Within r2SCAN+rVV10, orthorhombic GaMoTe2 [Pnnm] is found to have a calculated minimum direct band gap of 0.61 eV.
Ga7Al4As11 [R3m] was studied in r2SCAN, where its calculated band gap Eg equals 1.2 eV.
Within r2SCAN, triclinic ScAlSiO5 [P-1] is found to have a formation energy per atom of -3.3 eV/atom.
Within DD-r2SCANH with spin-orbit coupling, orthorhombic LaMgGaTe4 [I222] is found to have a calculated band gap Eg of 1.5 eV.